DFT results

C5Cl3MnO5Sn in P21/c, +1% biaxial strain in the (001) plane by r2SCAN meta-GGA -> electron effective mass 1.93 electron masses
CuAcF6 in R-3m, #166 by TASK (remark: not the ground state; doubtful) -> electron effective mass 1.59 electron masses
ZrMgLiNaSe4 in P2/m, #10, -1% strain applied along the [100] axis by AK13 (remark: doubtful) -> electron effective mass 0.67 electron masses
YKSiSe2S2 in P2_1, #4 by GGA-PBEsol (remark: doubtful) -> electron effective mass 1.25 electron masses
LaH2Cl in R-3m, #166 by HSE06+D3(BJ) -> electron effective mass 1.93 electron masses
15R-SiC in R3m, #160 by mBJ -> electron effective mass 0.38 electron masses; vs measured: electron mass 1 m_e (15R)
IBr3 in P-1, on the lattice of ICl3 by HSE06+D3 (remark: doubtful) -> electron effective mass 0.36 electron masses
RbAgC2N2 in R-3m by GGA-PBEsol -> electron effective mass 0.94 electron masses
MoIn6O12 in R-3, #148 by GGA-PBEsol -> electron effective mass 0.26 electron masses
YLaO2Te in I4mm, #107, -1.6% isotropic strain within the (001) plane by r2SCAN meta-GGA -> electron effective mass 4.03 electron masses
ordered Sn0.1Ge0.3Si0.6 in Imm2, #44 by optPBE-vdW (remark: doubtful: the gap is so narrow that the bands may be inverted) -> electron effective mass 0.27 electron masses
YbIn2O4 in C2/m, +3% shear strain between [0001] and [1-100] by GGA-PBEsol (remark: doubtful: it relaxed to a cell whose proportions differ from the given one's by over 8%) -> electron effective mass 0.20 electron masses
C2ZnN2Se2 in P21/c by r2SCAN+D3(BJ) -> electron effective mass 1.13 electron masses
CO2 in Pbcn, at 1 GPa by r2SCAN+D3(BJ) -> electron effective mass 0.72 electron masses
PdGeS2Se in C2/m, #12, +0.75% isotropic strain within the (010) plane by r2SCAN+rVV10 -> electron effective mass 0.41 electron masses
C10H8N2 in P21/c, at 3 GPa by DFT-LDA -> electron effective mass 4.18 electron masses
C2H8N2 in P2_1/c, #14, at 4 GPa by r2SCAN+D3(BJ) -> electron effective mass 0.57 electron masses
AuCs2As in Cmcm, #63 by HSE06 hybrid DFT -> electron effective mass 0.42 electron masses
C10H18Br2N4Se2Sn in P-1, #2 by HSE06+D3(BJ) (remark: doubtful) -> electron effective mass 2.30 electron masses
ordered GeSe0.25Te0.75 in Cm, #8 by rSCAN -> electron effective mass 0.14 electron masses
NaB6C in Amm2, #38 by rMGGAC -> electron effective mass 0.35 electron masses
LiBaSeF in P4/nmm, #129 by GGA-PBEsol -> electron effective mass 0.61 electron masses
wolframite WNiO4, +4.5% [010] uniaxial strain, lateral dimensions fixed by GGA-PBEsol -> electron effective mass 0.94 electron masses
AsSe in P2_1/c, #14, +1% strain applied along the [010] axis by rev-vdW-DF2 -> electron effective mass 0.53 electron masses
CaBa2Se2F2 in P-4m2, #115 by r2SCAN meta-GGA -> electron effective mass 0.87 electron masses
Zn5MgS6 in P3m1, #156 by GLLB-SC -> electron effective mass 0.21 electron masses
TlLa2NaSe3S in C2/m, #12, C2/m configuration, 50% heteroatomic pairs by r2SCAN meta-GGA -> electron effective mass 0.80 electron masses
SnC2O4 in C2/c by r2SCAN+rVV10 (remark: doubtful) -> electron effective mass 3.72 electron masses
Se7O6F30 in R-3, #148 by rVV10 -> electron effective mass 1.66 electron masses
SnS2, sheet by MS2 -> electron effective mass 0.39 electron masses
Na2CdBr4 in Cmmm by mTASK -> electron effective mass 0.72 electron masses
C20H10Cl8O4 in P-1, #2 by TASK (remark: doubtful) -> electron effective mass 2.49 electron masses